Simulation summary

formula, space group, method, "electrons per atom (filled shells, Ge 4p)", "band centre from the Fermi level (filled shells, Ge 4p) [eV]", "electrons per atom (filled shells, Si 3p)", "band centre from the Fermi level (filled shells, Si 3p) [eV]", "electrons per atom (filled shells, P 3p)", "band centre from the Fermi level (filled shells, P 3p) [eV]"
Cu2GeP2SiZr2, P-4m2, r2SCAN, 2.8, -3.99, 2.7, -3.92, 4.0, -4.53